CaLa3Pd2Zn4 (#5) was studied in DFT-PBEsol, where its average distance between Ca and its 15 nearest neighbours equals 3.377 angstrom and its average distance between La and its 15 nearest neighbours equals 3.382 angstrom.